First-principles data

According to r2SCAN, La3CuSnS7 (lanthanum copper tin sulfide) [P63] has a crystallographic density Dx of 4.82 g/cm3, an energy relative to competing phases of -38 meV per atom and a cohesion energy of 5.09 eV/atom. Experiment gives La3CuSnS7 (P63) a density of 4.922 g/cm³ (hexagonal, calculated from X-ray cell).